{"formula": "antipolar Pbca-HfO2 with 3.12% of the host cations replaced by barium and 1.56% of the oxygen sites left vacant to compensate", "case": "in-plane cell vectors of the polar phase's (111) plane scaled by +2% biaxial strain, own orientation of lowest energy, one special quasi-random Hf31BaO63 cell", "xc": "DFT-r2SCAN", "remark": "not checked against measurements", "energy relative to the polar Pca21 film [meV per formula unit]": -4.8}
{"formula": "gas-phase dissociative ionization e⁻ + GaMe2F → GaMeF + CH3⁺ + 2 e⁻", "xc": "ωB97M-V//ωB97X-D3(BJ)", "remark": "not checked against measurements", "thermochemical threshold energy at 0 K [eV]": 12.94}
{"formula": "a regular Si-Si bond with added H and OH near the interface of nitrided SiO2 on Si(001)", "case": "1.2 Å into the Si from interface 1", "xc": "DFT-HSE06", "remark": "one site in one model", "net spin moment (charge state +2) [μB]": 0.00}
{"formula": "H-covered 4H-SiC(0001)", "case": "reaction NH2(g) + H* → NH3(g) (abstraction by a radical) at a surface Si atom, 0.98 nm² cell", "xc": "HSE06-D3(BJ)//r2SCAN+rVV10", "remark": "r2SCAN+rVV10 missed its lab check on barriers", "activation barrier (from the adsorbed state) [eV]": 0.03, "transition-state energy (relative to the separated reactants) [eV]": -0.10, "reverse barrier (from the adsorbed products) [eV]": 0.96, "overall barrier (largest rise from any state to a later one, desorption included) [eV]": 0.15}
{"formula": "unsupported 8-cation-layer Hf0.5Zr0.5O2 (112) slab cleaved from the tetragonal P42/nmc phase", "case": "1 H2O adsorbed on each side of the slab per 37 Å² cell, Hf and Zr on alternating planes, indexed to a 3.6 × 3.6 × 5.2 Å bulk cell", "xc": "r2SCAN+rVV10", "remark": "not checked against measurements; it may have no barrier to the lower form; sensitive to the arrangement of H; only metastable", "effective coordination number in cation layer 1 (counted from the face with the higher vacuum level)": 5.6, "effective coordination number in cation layer 2 (counted from the face with the higher vacuum level)": 6.1, "effective coordination number in cation layer 3 (counted from the face with the higher vacuum level)": 7.2, "effective coordination number in cation layer 4 (counted from the face with the higher vacuum level)": 6.4, "effective coordination number in cation layer 5 (counted from the face with the higher vacuum level)": 6.6, "effective coordination number in cation layer 6 (counted from the face with the higher vacuum level)": 7.1}
{"formula": "non-crystalline In–Ga–Zn oxide with [In]:[Ga]:[Zn] = 4:2:3", "case": "In atom (bonded to 5 O; 2.25 Å from the defect) at an O vacancy holding one H (charge +1; as H on metal; the missing O was bonded to 3 In; nearest metals In at 2.0 Å, In at 2.2 Å, In at 2.2 Å, Ga at 3.0 Å and Zn at 3.1 Å)", "xc": "HSE06 on r2SCAN geometries", "remark": "such values missed their lab check, which had only other elements; a learned potential made the glass", "quadrupole coupling C_Q of ¹¹⁵In [MHz]": 229}
{"formula": "copper", "sg": "Fm-3m", "case": "interstitial-substitutional H-S pair (S on the Cu site), pair at 2.49 Å in a cell of 108 lattice sites, no bridging host atoms, 5 Cu in the first shell of H", "xc": "RPBE on rescaled r2SCAN geometries", "remark": "not checked against measurements", "binding energy (positive if they attract) [eV]": 0.021}
{"formula": "gas-phase reaction SiCl(CH3)3 + cyclo[CH2SiH2CH2SiH2] → Si(CH3)3(CH2SiH2CH2SiH2Cl)", "case": "second reactant: a molecular model of a carbosilane ring of two Si; surface modeled: a low-k organosilicate", "xc": "ωB97M-V//ωB97X-D3(BJ)", "remark": "not checked against measurements; another of the model's groups binds in the highest saddle, which may lie too low", "activation enthalpy at 298 K (from separated reactants, singlet path) [kJ/mol]": 191.7}